Formula	Symmetry	System	Method	Remark	Result
step 1,3-cyclohexadiene* → cyclo[CH2CHCHCHCHCH]* + H* on Ru(0001) bearing a precoverage of 2.0 CH2CHCHCH2 per nm²	-	1.02 nm² cell, chd: 1,3-cyclohexadiene	harmonic transition-state theory on r2SCAN+rVV10//rev-vdW-DF2	the same calculation in rev-vdW-DF2 missed its lab check on clean surfaces' barriers; the barrier may be too high, as the path starts above the reactants' lowest state; any barrier to entering the layer is left out; may be too fast, as any rise to the separated fragments isn't counted	log10 of the reactive sticking probability at 300 °C, assuming no blocking by the layer 0.0
2×2 adatom structure of clean Ge(111)	-	reaction Si3H8(g) → SiH(SiH3)2* + H* (dissociative adsorption; SiH(SiH3)2 goes to the Ge rest atom and H to the Ge adatom) at an adatom and the nearest rest atom (bare Ge and bare Ge), 1.66 nm² cell	rev-vdW-DF2//r2SCAN+rVV10	r2SCAN+rVV10 missed its lab check on barriers	Ea from the adsorbed state 0.77 eV; transition-state energy relative to the separated reactants 0.31 eV; reverse barrier height Eb,rev 0.56 eV; overall activation energy, largest rise from any state to a later one 0.77 eV
β-phase Si3N4 (0001) surface functionalized with OH at 6.0 groups/nm² and NH at 6.0 groups/nm²	-	etch step (*N)2(*NH)SiF + HF(g) → (*N)(*NH)SiF2 + *NH (HF breaking the Si-N back bond (to *N), with a neighbouring group of the surface as the proton's relay), 1.50 nm² cell	r2SCAN+rVV10	the surface is metastable, as it has a lower form; charges from the smooth valence density	Bader charge summed over all atoms from the incoming gas in the adsorbed-product configuration -0.22 e
a 4-layer stack of GaSe in AbbA CaaC BccB CbbC stacking	-	sites lettered from the bottom, anions in capitals	LDA	not checked against measurements	avg. ESP at layer 2 atoms minus avg. ESP at layer 1 atoms (bottom-up numbering) 41.2 mV; avg. ESP at layer 3 atoms minus avg. ESP at layer 2 atoms (bottom-up numbering) 31.0 mV; avg. ESP at layer 4 atoms minus avg. ESP at layer 3 atoms (bottom-up numbering) -11.5 mV
hexagonal La2O3	P-3m1	Ge on La's site next to N on O's site, charge +2, on the O site with 4 La at 2.37 to 2.45 Å	r2SCAN	such values missed their lab check	initial-state shift in O 1s core-electron binding energy (ΔCEBE) from its perfect-crystal value, for a single atom 3.7 Å from the defect center 0.21 eV; initial-state shift in O 1s core-electron binding energy (ΔCEBE) from its perfect-crystal value, for a single atom 4.0 Å from the defect center 0.10 eV; initial-state shift in O 1s core-electron binding energy (ΔCEBE) from its perfect-crystal value, for a single atom 4.2 Å from the defect center -0.13 eV
C	Fd-3m, No. 227	ruthenium at a substitutional site (Ru_C), charge +1, spin 1/2, about D2d symmetry, nucleus: Ru with 12 C at 1.82 to 2.58 Å, part of the defect and with the most spin	DD-PBE0 on HSE06 geometries	not checked against measurements	CQ(¹⁰¹Ru) 198 MHz
Al3Sc	Pm-3m, No. 221	randomly distributed substitutional Cl on Al sites, 5.8 per 100 lattice sites, or 8% of the Al sites	PBEsol	many defects may have changed form on relaxing	DOS at EF 0.40 states/(eV atom)
pristine (-111) facet of m-HfO2	-	F atom (bonded to B) of intact adsorbed BF3, coverage 0.76 per nm²	r2SCAN+rVV10	-	r(F-B) 1.34 Å; vertical distance above the highest heavy atom of the adsorbate-free surface 2.2 Å
Si(100)-(2×1), with one H on each dimer atom	-	etch step (*Si)2(*SiH)SiF + HF(g) + H2O(g) → (*Si)(*SiH)SiF2 + *SiH + H2O(g) (HF breaking the Si-Si back bond, with H2O as the proton's relay; doped with P; P in place of a subsurface Si, two bonds from the site), 1.18 nm² cell	RPBE//r2SCAN+rVV10	r2SCAN+rVV10 missed its lab check on barriers; a state is metallic, and so sensitive to the k-mesh; for very heavy doping, and the dopant's effect is uncertain by about 0.1 eV	Ea (from the adsorbed state) 1.37 eV; transition-state energy relative to the separated reactants 1.10 eV
a single Ge adatom on bare WC(0001), ending in W	-	-	RPBE	the same calculation in r2SCAN+rVV10 missed its lab check on barriers	hopping diffusion barrier E_hop along the lowest-barrier direction 0.336 eV
bare TiN (100) substrate	-	surface Ti atom (bonded to 5 N, and to I of the adsorbate; 0.1 Å below the adsorbate-free surface's top heavy atom) beside intact adsorbed HI, coverage 0.86 per nm²	r2SCAN+rVV10	at best metastable, as a reacted form is lower	distance from Ti to its nearest bonded N neighbour 2.01 Å; largest bond length d(Ti–N) 2.14 Å; titanium–iodine bond distance to the adsorbate 3.25 Å
Na interstitial in a-HfSiO4	-	charge +1, mean over cells	r2SCAN+rVV10 on r2SCAN geometries	not checked against measurements; a learned potential made the glass; a lower path may be missing	barrier to diffuse 10 Å from its lowest-energy site 1.55 eV